A substitutional Mg impurity at the Ga site (Mg(Ga)) in wurtzite GaN (charge 0, spin 1/2, about C1 symmetry, nucleus: Ga with 4 N at 1.90 to 1.96 Å, 1.9 Å from the atom with the most spin, mean of 2 alike) was studied in PBEsol on HSE06 geometries (remark: may not be the lowest state of this charge; the cell is far too small for this state; not a gapped ground state in this method), where its quadrupole coupling eQVzz/h of ⁶⁹Ga equals -11.1 MHz and its net spin on the atom (in its Voronoi cell) equals 0.000 electrons.